Calculated properties

1. HI adsorbed on the Ru(0001) surface with 1.9 preadsorbed EtCp ligands per nm², A = 1.59 nm²: rev-vdW-DF2 (remark: this method missed its lab check on clean surfaces; an adsorbed state may be short-lived; the clean surface's cell may differ in width) adsorption energy penalty vs. the clean surface (positive = weaker binding) 0.09 eV
2. acac adsorbed on Al-terminated RuAl(100) precovered with 7.4 Al per nm², 1.61 nm² cell, acac: acetylacetonate: rev-vdW-DF2 (remark: this method missed its lab check on clean surfaces; the clean surface's cell may differ in width) adsorption energy penalty vs. the clean surface (positive = weaker binding) -0.39 eV
3. Mo(CO)6 adsorbed on Mo(321) precovered with 10.8 H per nm², 1.67 nm² cell: RPBE//rev-vdW-DF2 (remark: the same calculation in rev-vdW-DF2 missed its lab check on clean surfaces; it may split as it lands; an adsorbed state may be short-lived) adsorption energy penalty vs. the clean surface (positive = weaker binding) 1.94 eV
4. TiI4 adsorbed on Al-terminated γ-TiAl(110) precovered with 6.6 C2H5 per nm², A = 1.37 nm²: rev-vdW-DF2 (remark: this method missed its lab check on clean surfaces; the surface itself rearranges; the program warned about an electronic state; may include a further rebuilding of the surface; it binds differently on the clean surface) adsorption energy penalty vs. the clean surface (positive = weaker binding) 0.34 eV
5. Si2H6 adsorbate on Si-terminated Mo3Si(110) bearing 14.8 F atoms nm⁻², A = 1.35 nm²: r²SCAN+rVV10//rev-vdW-DF2 (remark: the same calculation in rev-vdW-DF2 missed its lab check on clean surfaces; the surface itself rearranges; the layer rearranges into a lower form than its reference; it may split as it lands; an adsorbate has partly split; may include a further rebuilding of the surface; it binds differently on the clean surface) adsorption energy penalty vs. the clean surface (positive = weaker binding) 1.54 eV
6. Ni(iPr-amd)2 adsorbed on Al/Ni-terminated NiAl(110) precovered with 4.9 C2H5 per nm², 1.64 nm² cell, iPr-amd: N,N'-diisopropylacetamidinate: optB88-vdW//rev-vdW-DF2 (remark: the same calculation in rev-vdW-DF2 missed its lab check on clean surfaces; it binds differently on the clean surface) adsorption energy penalty vs. the clean surface (positive = weaker binding) 1.02 eV
7. AlH(CH3)2 adsorbed on Al/Co-terminated CoAl(110) precovered with 14.3 Al per nm², 0.91 nm² cell: optB88-vdW//rev-vdW-DF2 (remark: the same calculation in rev-vdW-DF2 missed its lab check on clean surfaces; it may split as it lands; an adsorbed state may be short-lived) adsorption energy penalty vs. the clean surface (positive = weaker binding) 0.72 eV
8. WCl6 on the Si-terminated tetragonal WSi2(112) surface at an initial I coverage of 4.8 atoms/nm², A = 1.24 nm²: rev-vdW-DF2 (remark: this method missed its lab check on clean surfaces; the layer rearranges into a higher form than its reference, and a lower one may exist; an adsorbed state may be short-lived; it binds differently on the clean surface) adsorption energy penalty vs. the clean surface (positive = weaker binding) 1.78 eV
9. Ir(Me-amd)(CO)2 adsorbed on Ir(111) precovered with 6.2 CN per nm², 1.61 nm² cell, Me-amd: N,N'-dimethylacetamidinate: rev-vdW-DF2 (remark: this method missed its lab check on clean surfaces; the layer rearranges into a higher form than its reference, and a lower one may exist; the search may have missed a lower arrangement of the layer; it binds differently on the clean surface) adsorption energy penalty vs. the clean surface (positive = weaker binding) -0.34 eV
10. atomic I adsorbed on Ni/Si-terminated NiSi(111) precovered with 0.6 iPr-dad per nm², 1.54 nm² cell, iPr-dad: 1,4-diisopropyl-1,4-diazabutadiene: optB88-vdW//rev-vdW-DF2 (remark: the same calculation in rev-vdW-DF2 missed its lab check on clean surfaces; the clean surface's cell may differ in width) adsorption energy penalty vs. the clean surface (positive = weaker binding) -0.11 eV
11. Al(N(CH3)2)3 adsorbed on Al-terminated θ-CuAl2(001) precovered with 3.3 (Cp) per nm², A = 1.83 nm²: RPBE//rev-vdW-DF2 (remark: the same calculation in rev-vdW-DF2 missed its lab check on clean surfaces; it binds differently on the clean surface) adsorption energy penalty vs. the clean surface (positive = weaker binding) 1.61 eV
12. AlI3 adsorbed on (110)-oriented, Al/Rh-terminated RhAl after prior adsorption of 3.0 CH2CHCH2 per nm², A = 1.01 nm²: optB88-vdW//rev-vdW-DF2 (remark: the same calculation in rev-vdW-DF2 missed its lab check on clean surfaces; an adsorbed state may be short-lived; it may split as it lands) adsorption energy penalty vs. the clean surface (positive = weaker binding) 0.64 eV
13. SiH3SiH2 adsorbed on Ru/Si-terminated CsCl-type RuSi(110) precovered with 6.2 CO per nm², A = 0.97 nm²: r²SCAN+rVV10//rev-vdW-DF2 (remark: the same calculation in rev-vdW-DF2 missed its lab check on clean surfaces; a bond is so stretched that an adsorbate may be little more than its pieces; an adsorbed state may be short-lived) adsorption energy penalty vs. the clean surface (positive = weaker binding) 1.22 eV
14. Al(CH3)2Cl adsorbed on Al/Sc-terminated Al3Sc(111) precovered with 5.2 I per nm², 1.16 nm² cell: optB88-vdW//rev-vdW-DF2 (remark: the same calculation in rev-vdW-DF2 missed its lab check on clean surfaces; the layer rearranges into a higher form than its reference, and a lower one may exist; an adsorbed state may be short-lived) adsorption energy penalty vs. the clean surface (positive = weaker binding) 0.46 eV
15. NbI5 adsorbate on Si-terminated NbSi2(10-12) bearing 9.8 H atoms nm⁻², A = 1.53 nm²: optB88-vdW//rev-vdW-DF2 (remark: the same calculation in rev-vdW-DF2 missed its lab check on clean surfaces; the surface itself rearranges; the layer rearranges into a higher form than its reference, and a lower one may exist; an adsorbed state may be short-lived; it may split as it lands) adsorption energy penalty vs. the clean surface (positive = weaker binding) 1.01 eV
16. PF3 on nickel-terminated δ-Ni2Si(100) (axes b < a < c) with a pre-existing SiCl coverage of 8.6 per nm², A = 1.05 nm²: RPBE//rev-vdW-DF2 (remark: the same calculation in rev-vdW-DF2 missed its lab check on clean surfaces; the layer rearranges into a lower form than its reference; it binds differently on the clean surface) adsorption energy penalty vs. the clean surface (positive = weaker binding) 1.22 eV
17. I adatom on Rh(111) precovered with 1.3 hexafluoroacetylacetonate per nm², 1.57 nm² cell, hfac: hexafluoroacetylacetonate: RPBE//rev-vdW-DF2 (remark: the same calculation in rev-vdW-DF2 missed its lab check on clean surfaces; the clean surface's cell may differ in width) adsorption energy penalty vs. the clean surface (positive = weaker binding) 0.01 eV
18. SiH2I2 adsorbed on (100)-oriented, Co/Si-terminated CoSi after prior adsorption of 4.3 PF3 per nm², A = 1.17 nm²: rev-vdW-DF2 (remark: this method missed its lab check on clean surfaces; an adsorbate has partly split; an adsorbed state may be short-lived; it may split as it lands; it binds differently on the clean surface) adsorption energy penalty vs. the clean surface (positive = weaker binding) 1.58 eV
19. adsorbed Ti(CH3)Cl3 on the aluminum-terminated (110) surface of Al3Ti already bearing 7.1 CH3 per square nanometer, A = 1.4 nm²: rev-vdW-DF2 (remark: this method missed its lab check on clean surfaces; an adsorbed state may be short-lived; the layer has a lower arrangement that the search missed; the search may have missed a lower arrangement of the layer; the layer is metastable; it binds differently on the clean surface) adsorption energy penalty vs. the clean surface (positive = weaker binding) 1.89 eV
20. SiH3 adsorbed on Si-terminated CoSi2(111) precovered with 3.4 ethylcyclopentadienyl (EtCp) per nm², A = 1.49 nm²: r²SCAN+rVV10//rev-vdW-DF2 (remark: the same calculation in rev-vdW-DF2 missed its lab check on clean surfaces; the surface itself rearranges; the layer has a lower arrangement that the search missed; the clean surface's cell may differ in width) adsorption energy penalty vs. the clean surface (positive = weaker binding) 0.57 eV
21. Al(CH3)2 adsorbed on Al-terminated Al3Ta(110) precovered with 8.6 CH3O per nm², 1.4 nm² cell: optB88-vdW//rev-vdW-DF2 (remark: the same calculation in rev-vdW-DF2 missed its lab check on clean surfaces; the surface itself rearranges; the layer rearranges into a higher form than its reference, and a lower one may exist; an adsorbed state may be short-lived; the layer has a lower arrangement that the search missed; it binds differently on the clean surface) adsorption energy penalty vs. the clean surface (positive = weaker binding) -0.13 eV
22. adsorbed SiH3N(CH3)2 on the silicon-terminated (111) surface of NiSi2 already bearing 3.5 N(CH3)2 per square nanometer, A = 1.15 nm²: optB88-vdW//rev-vdW-DF2 (remark: the same calculation in rev-vdW-DF2 missed its lab check on clean surfaces; it binds differently on the clean surface) adsorption energy penalty vs. the clean surface (positive = weaker binding) 0.33 eV
23. Si3H8 adsorbed on Si-terminated IrSi(011) (axes b < a < c) precovered with 8.9 Cl per nm², 1.57 nm² cell: optB88-vdW//rev-vdW-DF2 (remark: the same calculation in rev-vdW-DF2 missed its lab check on clean surfaces; an adsorbed state may be short-lived; it may split as it lands; it binds differently on the clean surface) adsorption energy penalty vs. the clean surface (positive = weaker binding) 0.07 eV
24. MoOCl4 adsorbed on Si-terminated tetragonal MoSi2(112) precovered with 6.5 Cl per nm², 1.24 nm² cell: optB88-vdW//rev-vdW-DF2 (remark: the same calculation in rev-vdW-DF2 missed its lab check on clean surfaces; the surface itself rearranges; the layer rearranges into a higher form than its reference, and a lower one may exist; an adsorbed state may be short-lived; it may split as it lands; may include a further rebuilding of the surface; it binds differently on the clean surface) adsorption energy penalty vs. the clean surface (positive = weaker binding) 1.66 eV